Calculated properties

In3Al5N6P2 in P3m1 by HSE -> electronic density of states near the Fermi level (within about 0.4 eV) 0.039 states/eV per atom